Simulation summary

LAK run on BaPt3O6 in Cmmm finished: near-Fermi-level density of states (DOS, window half-width ≈ 0.2 eV) = 0.183 states/eV per atom
revPBE run on WSe2, 2D sheet, fixed TiSe2 cell finished: near-Fermi-level density of states (DOS, window half-width ≈ 0.2 eV) = 0.457 states/eV per atom
r2SCAN+D3(BJ) run on Cu3PBi in No. 25 finished: near-Fermi-level density of states (DOS, window half-width ≈ 0.2 eV) = 0.357 states/eV per atom
revTPSS run on Pb2CGe in P3m1 finished: near-Fermi-level density of states (DOS, window half-width ≈ 0.2 eV) = 0.393 states/eV per atom
GGA-PBEsol run on C2GeSi in No. 12, at a pressure of 6 GPa finished: near-Fermi-level density of states (DOS, window half-width ≈ 0.2 eV) = 0.154 states/eV per atom
LDA run on WNbTe4 in No. 8 finished: near-Fermi-level density of states (DOS, window half-width ≈ 0.2 eV) = 0.550 states/eV per atom
PBEsol+D3(BJ) run on ZnSnN2 in P-6m2, on the lattice of ZnGeN2 finished: near-Fermi-level density of states (DOS, window half-width ≈ 0.2 eV) = 0.203 states/eV per atom
PBE+D3(BJ) run on HgPBr in No. 8 finished: near-Fermi-level density of states (DOS, window half-width ≈ 0.2 eV) = 0.118 states/eV per atom
SCAN run on Pb3Sn in No. 115, fixed GePb3 cell finished: near-Fermi-level density of states (DOS, window half-width ≈ 0.2 eV) = 0.194 states/eV per atom
GGA-PBE run on AuTe2Cl in No. 63 (remark: doubtful) finished: near-Fermi-level density of states (DOS, window half-width ≈ 0.2 eV) = 0.103 states/eV per atom
GGA-PBE run on Ti4C3N in No. 221 finished: near-Fermi-level density of states (DOS, window half-width ≈ 0.2 eV) = 0.226 states/eV per atom
PBE+SOC run on HfN in Fm-3m, on the lattice of TiN finished: near-Fermi-level density of states (DOS, window half-width ≈ 0.2 eV) = 0.251 states/eV per atom, mean Fermi velocity ⟨vF⟩ = 12.31 10⁵ m/s
rev-vdW-DF2 run on ScGe2BiSe5 in No. 156 (remark: doubtful: the average over energy may be far from the value at the Fermi level itself, and can even change the other way) finished: near-Fermi-level density of states (DOS, window half-width ≈ 0.2 eV) = 0.222 states/eV per atom
GGA-PBE run on HgKCl3 in No. 221, at a pressure of 2 GPa finished: near-Fermi-level density of states (DOS, window half-width ≈ 0.2 eV) = 0.077 states/eV per atom
GGA-PBE run on Co2Pd in P-3m1, -3% biaxial strain in the (0001) plane finished: near-Fermi-level density of states (DOS, window half-width ≈ 0.2 eV) = 0.756 states/eV per atom, mean Fermi velocity ⟨vF⟩ = 4.231 10⁵ m/s, spin polarisation near the Fermi level = -53.54 %, largest on-site spin moment = 1.764 Bohr magnetons
GGA-PBEsol run on Sb in No. 221 (remark: doubtful) finished: near-Fermi-level density of states (DOS, window half-width ≈ 0.2 eV) = 0.496 states/eV per atom
GGA-PBE run on SnSiSe4 in Cmmm, on the lattice of SnGeSe4 finished: near-Fermi-level density of states (DOS, window half-width ≈ 0.2 eV) = 0.379 states/eV per atom
PBE+D3(BJ) run on InGaPSb in R3m, -2.4% uniaxial strain along [0001], other dimensions held finished: near-Fermi-level density of states (DOS, window half-width ≈ 0.2 eV) = 0.141 states/eV per atom, strain energy per atom = 5.308 meV/atom, tension-positive uniaxial stress = -2.717 GPa
PW91 run on MgZrOs2C4 in P4mm finished: near-Fermi-level density of states (DOS, window half-width ≈ 0.2 eV) = 0.520 states/eV per atom
r²SCAN run on WSe3 in No. 221 finished: near-Fermi-level density of states (DOS, window half-width ≈ 0.2 eV) = 0.700 states/eV per atom
GGA-PBE run on hcp Li in No. 194 (remark: doubtful) finished: near-Fermi-level density of states (DOS, window half-width ≈ 0.2 eV) = 0.483 states/eV per atom, mean Fermi velocity ⟨vF⟩ = 7.645 10⁵ m/s
GGA-PBEsol run on ZrWSe2Te2 in No. 156, fixed WMoSe2Te2 cell finished: near-Fermi-level density of states (DOS, window half-width ≈ 0.2 eV) = 0.490 states/eV per atom
r²SCAN run on TlAuSeTe in No. 156, at a pressure of 2 GPa (remark: doubtful) finished: near-Fermi-level density of states (DOS, window half-width ≈ 0.2 eV) = 0.295 states/eV per atom
GGA-PBEsol run on Co2PF in No. 166 finished: near-Fermi-level density of states (DOS, window half-width ≈ 0.2 eV) = 0.680 states/eV per atom, mean Fermi velocity ⟨vF⟩ = 2.758 10⁵ m/s